[HSE] diamond (carbon), nickel substitutional, charge +1, spin 1/2, about C2v symmetry, nucleus: Ni with 4 C at 1.75 to 1.78 Å, part of the defect and with the most spin (remark: transition-metal guests' couplings missed their lab check; much of the isotropic part may be the PAW potential's error; the orbital term is left out, and may be large): isotropic ⁶¹Ni hyperfine interaction = 4.44 MHz